GaSb(110) surface, film 12.8 angstroms in thickness by PBE+D3(BJ) => CBM depth below vacuum 3.98 eV [lab value: electron affinity 4.06 eV (single crystal, (110) face, photoelectric threshold minus gap)]
AuBr, substitutional I on the Br site in a sheet, 1 of 18 replaced by GGA-PBEsol (remark: doubtful) => CBM depth below vacuum 3.23 eV
MgCdZn4O6(010) surface [Cm, no. 8], film 15.1 angstroms in thickness by GGA-PBE => CBM depth below vacuum 5.15 eV
trigonal Te(0001) surface [P3121, no. 152], film 6.0 angstroms in thickness by GGA-PBE => CBM depth below vacuum 4.78 eV [lab value: Te (P3121): electron affinity 4.6 eV]